When the Cu Σ9(114) GB with S substituted at the compressed site is calculated with r2SCAN (our DFT code, on a learned potential's structure, mesh ang: 32), the ΔE_seg per defect is -0.0900 eV.
When a Σ = 5 (210) grain boundary in molybdenum with a substitutional S solute occupying the roomy site is calculated with PET-MAD (a learned potential), the ΔE_seg per defect is -2.47 eV, the grain boundary formation energy is 0.17 J/m2 and the excess free volume is 0.770 Å.
When a Σ5(310) grain boundary in Mo with O for its tight atom is calculated with PET-MAD (a learned potential), the ΔE_seg per defect is -2.58 eV and the excess free volume is 0.689 Å.
We ran DFT (r2SCAN) on the Rh Σ3(111) grain boundary with P substituted at both the loose and tight sites (2× supercell) and found that its ΔE_seg per defect is -0.67 eV, its grain boundary formation energy is -1.60 J/m2, its excess free volume is 1.74 Å and its specific GB resistivity γ is 1.255 fΩ m².
When a Σ3(112) grain boundary in Cu with O in hole 1 and O in hole 2 and O for its tight atom is calculated with DFT (r2SCAN), the ΔE_seg per defect is -1.11 eV and the excess free volume is 1.81 Å.
We ran HSE06 (VASP, on a learned potential's structure, coarse mesh) on the Cu Σ11(113) grain boundary with C at interstitial site 1, C substituted at the loose site and S substituted at the tight site in a 3-fold supercell and found that its ΔE_seg per defect is -0.8 eV.
When a Σ5(310) tungsten grain boundary with hydrogen occupying interstitial position 1 is calculated with DFT (r2SCAN), the ΔE_seg per defect is -1.06 eV, the grain boundary formation energy is 1.32 J/m2 and the excess free volume is 0.372 Å.
We ran r2SCAN (our DFT code, on a learned potential's structure, grain ang: 13, mesh ang: 32, relaxed ang: 9) on a (11-21) grain boundary in ruthenium with oxygen occupying interstitial position 1 and found that its ΔE_seg per defect is -0.74 eV and its grain boundary formation energy is 0.45 J/m2.
When a Σ13(320) boundary in rhodium with sulfur occupying interstice 1 and with silicon and phosphorus replacing the host atoms at the loose and tight sites respectively is calculated with r2SCAN (our DFT code, on a learned potential's structure, coarse mesh), the ΔE_seg per defect is -1.17 eV and the grain boundary formation energy is -0.55 J/m2.
When a Σ5(210) copper grain boundary with carbon occupying interstitial position 2 is calculated with DFT (r2SCAN), the ΔE_seg per defect is -0.928 eV, the grain boundary formation energy is -0.0338 J/m2, the excess free volume is 0.698 Å and the specific GB resistivity γ is 0.975 fΩ m².
We ran LDA (VASP, on a learned potential's structure, mesh ang: 31.5) on the Rh Σ11(113) GB with S substituted at its most open site and found that its ΔE_seg per defect is -0.91 eV and its grain boundary formation energy is -0.69 J/m2.
We ran r2SCAN (VASP, on a learned potential's structure, cutoff ev: 450, mesh ang: 32, semicore: True) on a Σ5(210) grain boundary in Mo with its roomy atom taken out and its tight atom taken out and found that its ΔE_seg per defect is -2.34 eV and its grain boundary formation energy is 3.289 J/m2.